crystal, symmetry, system, theory, density of states within about 0.4 eV of the Fermi energy [states/eV per atom]
Ag1 Cu4 Sn1, F-43m, "Vac(Ag)^{0}, 24 atoms/cell", PBEsol, 0.395
C1 Ge5 Si6, Pm, "As(Ge) (site 2 of 5), 1 of 20 replaced", vdW-DF2, 0.081
Ba1 Pd2 Sr1 Zn2, P-3m1, "Vac(Pd)^{0}, 24 atoms/cell", MS-PBEl, 0.445
FeB4, Pnnm, -, PBEsol, 0.348